Calculated properties

r2SCAN+rVV10 run on ZnY4Se2 (C2/m) finished: E_f = -1.2 eV per atom